crystal, space group, method, net spin moment [μB/atom]
CsNaPdP2, "Cmcm, no. 63", r2SCAN+rVV10, 0.00